{"formula": "Hf6P3Se4S2", "sg": "#12", "xc": "r²SCAN+D3(BJ)", "average volume per atom [Å³/atom]": 21.3}
{"formula": "Fr4HfTe4 (110)", "sg": "#121", "case": "21.9 Å thick film", "xc": "r2SCAN", "EA [eV]": 1.58}
{"formula": "YbMgSi", "sg": "#62", "case": "substitutional Ag impurity at the Mg site (Ag_Mg), 1-in-8 replacement", "xc": "r2SCAN", "cell length a [Å]": 7.249, "unit cell dimension b [Å]": 4.321, "unit-cell parameter c [Å]": 8.253, "doped-site bond distance d_avg, averaged over the 4 nearest neighbours [Å]": 2.764, "lattice volume change on a per-atom basis [%]": -1.048}
{"formula": "MgAcReO6", "sg": "#149", "xc": "TASK", "direction-averaged hole mass mh (harmonic mean) [m_0]": 2.026}
{"formula": "Hf3TaNi2 (110)", "sg": "#42", "case": "4.4 Å thick film", "xc": "BEEF-vdW", "work function [eV]": 4.01}
{"formula": "Ti6ZnBi", "sg": "#200", "case": "substitutional In impurity at the Bi site (In_Bi), 1-in-4 replacement", "xc": "PBEsol", "substitutional energy [eV]": -0.07}
{"formula": "Ni4CuSe8", "sg": "#216", "xc": "PBEsol+DMFT", "largest lasting magnetic moment of any d shell in the paramagnetic regime [μ_B]": 0.114, "largest instantaneous d-shell magnetic moment [μ_B]": 1.101, "quasiparticle mass renormalization": 1.152}
{"formula": "wurtz-stannite Ag2CdSiS4", "xc": "PET-OMAD-S+D3(BJ) (machine-learned potential)", "average volume per atom [Å³/atom]": 20.8}
{"formula": "LaBiO4", "sg": "#15", "xc": "PBEsol", "enthalpy of formation [eV per atom]": -2.04}
{"formula": "Li2Cu2TiS4 (001)", "sg": "#121", "case": "16.8 Å thick film", "xc": "HISS", "calculated min. direct gap [eV]": 3.301}
{"formula": "GaBiS2", "sg": "#166", "xc": "PET-OMat-S (machine-learned potential)", "average volume per atom [Å³/atom]": 24.3}
{"formula": "B3N2P", "sg": "#21", "case": "neutral N antisite on the P site (N_P), pure-element reservoirs, 24-atom supercell", "xc": "LDA", "remark": "doubtful: it includes the strain energy of another functional's geometry", "formation energy [eV]": -2.65}